a-SiO2 with an OH site density of 4.1 sites/nm², reaction O-H* + MoO2Cl2 → O-MoO2Cl* + HCl at a full inhibitor layer of HCOOH (bound by HCOOH + OH* → CHO2* + H2O; 4.1 per nm²), less one molecule per cell,, simulation cell cross-section 1.45 nm² | rev-vdW-DF2//r²SCAN+rVV10 (remark: not checked against measurements; one patch of a glass that a learned potential made; the slab has a lower form) | transition-state level, with the zero of energy at the separated reactants: 0.44 eV | barrier height measured from the adsorbed state: 1.29 eV | adsorbed-product state energy with respect to the isolated reactants: -0.03 eV | overall reaction energy, separated reactants to separated products: 0.36 eV